First-principles data

Compound & Space group & System & Functional & Conduction band minimum below the vacuum level [eV] \\
\hline
Ga4Al2AsSb5 & C2 & (100) surface, 6.4 Å film & DFT-r2SCAN & 4.69 \\
cubic CrNaRb2F6 (110) & Fm-3m & film thickness 8.9 Å & DFT-PBEsol & 2.74 \\
monoclinic Tl5ScS4 & C2/m & two-dimensional (2D) nanosheet, 1-layer & DFT (LDA) & 4.23 \\
monoclinic WMg3O6 (001) & P2_1/c & film thickness 11.3 Å & N12-SX & 2.02 \\
AgOF & - & (010)-oriented film, roughly 10 angstroms thick, using the ordered phase's crystallographic axes, outermost silver atoms replaced by gold & MGGAC & 5.90 \\
Pb2CdSeTe2 & C2/m & (110) surface, 8.3 Å film & DFT (LDA) & 3.77 \\
In4P2AsSb & P3m1 & (11-20) surface, 4.3 Å film & DFT-PBEsol & 3.65 \\
orthorhombic Sn2PbTe3 (010) & Immm & film thickness 15.9 Å & SCAN & 3.80 \\